Simulation summary

Formula; Space group; Theory; Result
TlLiCs₂F₆; No. 225; PBEsol; "high-frequency relative permittivity 2.67; lowest zone-centre optical mode frequency 76 1/cm; highest Γ-point phonon frequency including LO–TO splitting 425 1/cm; width of the negative-permittivity region between 30 and 330 cm⁻¹ 151 1/cm; lowest polar phonon frequency 84 1/cm"
Pd₂RbSe₃; No. 164; r2SCAN; high-frequency relative permittivity 10.31
α-NaNH₂; -; r2SCAN; "high-frequency relative permittivity 2.41; minimum optical vibrational frequency 16 1/cm; highest Γ-point phonon frequency including LO–TO splitting 3457 1/cm; in-phase vibration frequency of Na and its periodic replicas 202 1/cm"
PbBi2S4; R-3m; PBEsol; "high-frequency relative permittivity 13.21; lowest zone-centre optical mode frequency 32 1/cm; highest Γ-point phonon frequency including LO–TO splitting 253 1/cm"
CuYS₂; No. 14; r2SCAN; high-frequency relative permittivity 8.47
TlPtCsP₂; No. 63; r2SCAN; high-frequency relative permittivity 12.77
TiS₃; No. 11; r2SCAN; "high-frequency relative permittivity 9.12; minimum optical vibrational frequency 82 1/cm; highest Γ-point phonon frequency including LO–TO splitting 573 1/cm; greatest of the three principal refractive indices 3.51; largest principal value of Z*(Ti) 5.75 e"
WSc₂O₆; No. 60; r2SCAN; "high-frequency relative permittivity 5.05; lowest zone-centre optical mode frequency 55 1/cm; highest Γ-point phonon frequency including LO–TO splitting 854 1/cm; mean polar phonon frequency 178 1/cm"